We ran DFT (r2SCAN) on the (103) surface of ThNH [P4/nmm] and found that its surface energy γ is 0.95 J/m2.
We ran hybrid DFT (HSE06) on ordered Ba0.5Sr0.5AlGeN3 [Pc, monoclinic] and found that its net spin moment is 0.00 μ_B/atom.